Calculated properties

1. gaseous FeBr2, name: iron dibromide: ωB97X-D3(BJ) r(Fe-Br) (center to ligand) 2.279 angstrom, Br–Fe–Br angle 180 °